Calculated properties

With rev-vdW-DF2//r²SCAN+rVV10, we obtain for the reaction Zn-O-H* + AlMe3 → Zn-O-AlMe2* + CH4 (next cycle's ligand exchange; following O-H* + ZnMe2 → O-ZnMe* + CH4 and then O-ZnMe* + H2O → O-Zn(OH)* + CH4; the grafted Zn is bonded to one O and one OH of the surface) on α-cristobalite SiO2(101) surface with 4.9 single silanol groups/nm² (slab area 1.63 nm² per cell) (remark: not checked against measurements; includes a rearrangement after desorption) an energy of desorption of the volatile reaction product of -0.10 eV.